With r2SCAN, we obtain for CsLiSnBr4Cl2 in #5 (-3% biaxial strain parallel to (001), zero out-of-plane strain) a min. optical phonon freq. at Γ (imag. as negative) of 30.23 cm-1.
With BLYP, we obtain for CaCu2SiS4 in #121 (+1.6% [100] uniaxial strain, lateral dimensions fixed) a strain energy Es of 1.290 meV atom⁻¹ and a uniaxial normal stress (compression negative) of 1.371 GPa.
With optB86b-vdW, we obtain for A15 Ti3Pd a mean density of states in a window of roughly ±0.4 eV centred on EF of 1.339 states/eV per atom.
With r2SCAN, we obtain for ordered In0.5Sc0.5N in #122 a mean atomic volume of 15.1 Å³ per atom.
Calculations on Mg2PdO4 in #65 with SevenNet-l3i5 (machine-learned potential) (remark: without LO-TO splitting) yield a highest Γ-point phonon frequency of 562 cm-1.
Calculations on V4Ru6ZnIn in #139 with PET-MAD-S 1.6 (machine-learned potential) yield a Hill-averaged shear modulus GH of 86.45 GPa, a Young's modulus (Voigt–Reuss–Hill average) of 226.1 GPa, a highest phonon frequency at q = 0 for the cell used in the calculation of 317.9 cm-1, a mixing energy relative to V2Ru3Zn and V2Ru3In in the P4/mmm structure of 5.409 meV atom⁻¹, a Poisson's ratio (Voigt–Reuss–Hill average) of 0.308 and a polycrystalline P-wave velocity of 5.653 km s⁻¹.
With BEEF-vdW, we obtain for LaNaOS in #129 a min. optical phonon freq. at Γ (imag. as negative) of 69.89 cm-1.
Calculations on CsInS2 in #119 with LDA yield a mean atomic volume of 27.3 Å³ per atom.
Calculations on CaSnN2 in #129 with r2SCAN (remark: doubtful) yield a mh* (harmonic average over directions) of 0.664 m_0.
With MACE-MPA-0+D3(BJ) (machine-learned potential), we obtain for RbK4AuP2 in #166 an enthalpy of formation of -0.40 eV/atom.
Calculations on K2MgSiS4 in #121 with rMGGAC yield a calculated band-gap energy of 4.74 eV.
Calculations on Ti6HfNb2In3 in Cmmm (-2.4% biaxial strain in the (001) plane) with HSE06 yield a mean atomic volume of 18.3 Å³ per atom.
Calculations on La3Ga in #139 with HSE06 (remark: doubtful: it includes the strain energy of another functional's geometry) yield an enthalpy of formation of -0.24 eV/atom.
With r2SCAN, we obtain for CaAl2Te4 in #66 an average electron effective mass of 0.32 m_0.
With SevenNet-0 (machine-learned potential), we obtain for ordered Nb0.2Ta0.8 in #139 a min. optical phonon freq. at Γ (imag. as negative) of 60.12 cm-1.
Calculations on LaLuSbBi in #8 with r2SCAN yield a unit-cell edge length a of 7.821 Å, a b-axis lattice constant of 4.514 Å, a cell length c of 7.787 Å, a calculated density of 8.262 g/cm3, a ⟨dNN⟩ of 3.139 Å and an avg. distance from Lu to its 6 NNs of 3.109 Å.
With PBEsol, we obtain for zinc-blende BeTe an enthalpy of formation of -0.35 eV/atom.
Calculations on ordered PdSe0.75S1.25 in #156 with BEEF-vdW yield a mean density of states in a window of roughly ±0.4 eV centred on EF of 0.377 states/eV per atom, a Hill-averaged shear modulus GH of 22.31 GPa, a Young's modulus (Voigt–Reuss–Hill average) of 56.62 GPa, a highest phonon frequency at q = 0 for the cell used in the calculation of 291.4 cm-1 and a Poisson's ratio (Voigt–Reuss–Hill average) of 0.269.
With DD-RSH-CAM, we obtain for PdAs2 in #15 a calculated band-gap energy of 0.77 eV.
With r2SCAN, we obtain for RhAl3 in #63 a mean atomic volume of 14.4 Å³ per atom.
With AM05, we obtain for NaAg2ScCl6 in R-3 (+2% uniaxial strain along [1-100]) a mean clamped-ion dielectric constant of 3.721 and a direction-averaged n(0) of 1.929.
Calculations on Sr2GeO4 in #11 (2 GPa) with r2SCAN+D3(BJ)-ATM yield a calculated lowest direct bandgap of 4.592 eV.
With r2SCAN, we obtain for TiS2 in #12 a min. optical phonon freq. at Γ (imag. as negative) of -34.88 cm-1.
Calculations on Rh2CuAl3 in #164 with LDA yield an enthalpy of formation of -0.77 eV/atom.